We ran harmonic transition-state theory on r2SCAN+rVV10//rev-vdW-DF2 on the elementary step *TiF4 → *TiF3 + *F on Si-terminated C54-TiSi2(111) in the presence of 3.7 preadsorbed N(CH3)2 per nm² (slab area 1.36 × 10⁻¹⁴ cm² per cell) (remark: the same calculation in rev-vdW-DF2 missed its lab check on clean surfaces' barriers; the saddle has no imaginary mode on a rigid slab; the surface itself rearranges; the layer rearranges into a higher form than its reference, and a lower one may exist; may be too fast, as any rise to the separated fragments isn't counted) and found that its log10 k_fwd (s⁻¹) at 200 °C is 7.9, its log10 k_fwd (s⁻¹) at 300 °C is 8.3, its log10 k_fwd (s⁻¹) at 400 °C is 8.6 and its log₁₀ of the reaction probability per gas-surface collision at 300 °C, without blocking by the layer is -3.0. When the reaction Ru(Me-amd)2(CO)2* → Ru(CH3NC(CH3)NCH2)(Me-amd)(CO)2* + H* on Ru(0001) precovered with 12.6 Si per nm² (1.59 nm² cell, Me-amd: N,N'-dimethylacetamidinate) is calculated with harmonic transition-state theory on RPBE//rev-vdW-DF2 (remark: the surface itself rearranges; an adsorbed state may be short-lived; the layer has a lower arrangement that the search missed; the search may have missed a lower arrangement of the layer; the reactant is unbound in this method, so this means little), the log10 k_fwd (s⁻¹) at 200 °C is 8.8, the log10 k_fwd (s⁻¹) at 300 °C is 9.3 and the log10 k_fwd (s⁻¹) at 400 °C is 9.7. When Hf(NH)Cl* → HfCl* + NH* on Hf/N-terminated HfN(100) is calculated with harmonic transition-state theory on RPBE//rev-vdW-DF2, the log10 k_fwd (s⁻¹) at 200 °C is -15.3, the log10 k_fwd (s⁻¹) at 300 °C is -10.4, the log10 k_fwd (s⁻¹) at 400 °C is -7.0 and the log10 of the reverse rate constant in s⁻¹ at 300 °C, per site at unit coverages is 8.1. We ran harmonic transition-state theory on RPBE//rev-vdW-DF2 on the reaction Al(C2H5)(Cp)* → Al(Cp)* + C2H5* on Al/Ru-terminated RuAl(110) (remark: an adsorbate's ring lies on the surface, and has nearly left its metal) and found that its log10 k_fwd (s⁻¹) at 200 °C is 4.1, its log10 k_fwd (s⁻¹) at 300 °C is 5.4, its log10 k_fwd (s⁻¹) at 400 °C is 6.4 and its log10 of the reverse rate constant in s⁻¹ at 300 °C, per site at unit coverages is 10.9. We ran harmonic transition-state theory on r2SCAN+rVV10//rev-vdW-DF2 on the reaction Al(CH3CH(CH2)CH3)Cl2* → Al(CH3CH(CH2)CH3)Cl* + Cl* on Al/Cu-terminated η2-CuAl(001) (axes b < c < a) (remark: the same calculation in rev-vdW-DF2 missed its lab check on barriers) and found that its log10 k_fwd (s⁻¹) at 200 °C is 5.7, its log10 k_fwd (s⁻¹) at 300 °C is 7.0, its log10 k_fwd (s⁻¹) at 400 °C is 7.9, its log10 of the reverse rate constant in s⁻¹ at 300 °C, per site at unit coverages is 10.0 and its log10 of the reaction probability per incident gas molecule at 300 °C is 0.0. We ran harmonic transition-state theory on optB88-vdW//rev-vdW-DF2 on the reaction Ir(Me-amd)(CO)2* → Ir(CO)2* + Me-amd* on Ir(111) precovered with 6.2 CH3 per nm² (1.61 nm² cell, Me-amd: N,N'-dimethylacetamidinate) (remark: the same calculation in rev-vdW-DF2 missed its lab check on clean surfaces' barriers; a lower path may have been missed; the saddle is mainly another motion than the bond's breaking; may be too fast, as any rise to the separated fragments isn't counted) and found that its log10 k_fwd (s⁻¹) at 200 °C is -2.9, its log10 k_fwd (s⁻¹) at 300 °C is -0.4, its log10 k_fwd (s⁻¹) at 400 °C is 1.4 and its log₁₀ of the reaction probability per gas-surface collision at 300 °C, without blocking by the layer is -6.2. When the reaction cyclo[CH2CHCHCHCHCH]* → C6H6* + H* on Pt(111) is calculated with harmonic transition-state theory on r2SCAN+rVV10//rev-vdW-DF2 (remark: the same calculation in rev-vdW-DF2 missed its lab check on barriers), the log10 k_fwd (s⁻¹) at 200 °C is 7.7, the log10 k_fwd (s⁻¹) at 300 °C is 8.8, the log10 k_fwd (s⁻¹) at 400 °C is 9.5 and the log10 of the reverse rate constant in s⁻¹ at 300 °C, per site at unit coverages is 2.8. When the reaction CH3CH(CH3)CH3* → CH3CH(CH2)CH3* + H* on Al-terminated γ-TiAl(110) precovered with 4.4 Al(CH3) per nm² (slab area 1.37 × 10⁻¹⁴ cm² per cell) is calculated with harmonic transition-state theory on r2SCAN+rVV10//rev-vdW-DF2 (remark: the same calculation in rev-vdW-DF2 missed its lab check on clean surfaces' barriers; the slab's lower magnetic state isn't used), the log10 k_fwd (s⁻¹) at 200 °C is -6.1, the log10 k_fwd (s⁻¹) at 300 °C is -3.0, the log10 k_fwd (s⁻¹) at 400 °C is -0.8, the log10 of the reverse rate constant in s⁻¹ at 300 °C, per site at unit coverages is 5.5 and the log₁₀ of the reaction probability per gas-surface collision at 300 °C, without blocking by the layer is -16.1. When CH3CHCH2N(CH3)CH3* → CH3CHCHN(CH3)CH3* + H*, Al/Cu-terminated θ-CuAl2(101) is calculated with harmonic transition-state theory on rev-vdW-DF2 (remark: this method missed its lab check on barriers), the log10 k_fwd (s⁻¹) at 200 °C is 4.2, the log10 k_fwd (s⁻¹) at 300 °C is 6.0, the log10 k_fwd (s⁻¹) at 400 °C is 7.3 and the log10 of the reverse rate constant in s⁻¹ at 300 °C, per site at unit coverages is 7.4. We ran harmonic transition-state theory on RPBE//rev-vdW-DF2 on the reaction MoH2Cp2* → MoHCp2* + H* on Mo(110) precovered with 1.7 (Cp) per nm² (slab area 1.75 × 10⁻¹⁴ cm² per cell) (remark: an adsorbate's ring lies on the surface, and has nearly left its metal; may be too fast, as any rise to the separated fragments isn't counted) and found that its log10 k_fwd (s⁻¹) at 200 °C is 10.3, its log10 k_fwd (s⁻¹) at 300 °C is 10.8 and its log10 k_fwd (s⁻¹) at 400 °C is 11.1. We ran harmonic transition-state theory on rev-vdW-DF2 on Si–Cl bond scission in SiCl* to give Si* and Cl* on Co/Si-terminated CoSi2(110) (remark: this method missed its lab check on barriers) and found that its log10 k_fwd (s⁻¹) at 200 °C is 2.8, its log10 k_fwd (s⁻¹) at 300 °C is 4.5, its log10 k_fwd (s⁻¹) at 400 °C is 5.8 and its log10 of the reverse rate constant in s⁻¹ at 300 °C, per site at unit coverages is 8.6. We ran harmonic transition-state theory on r2SCAN+rVV10//rev-vdW-DF2 on loss of one H atom from adsorbed CH2CHC to the surface, forming CHCHC* and H*, on Al-terminated Ni2Al3(10-11) (remark: the same calculation in rev-vdW-DF2 missed its lab check on barriers) and found that its log10 k_fwd (s⁻¹) at 200 °C is 2.5, its log10 k_fwd (s⁻¹) at 300 °C is 4.4, its log10 k_fwd (s⁻¹) at 400 °C is 5.7 and its log10 of the reverse rate constant in s⁻¹ at 300 °C, per site at unit coverages is 3.5.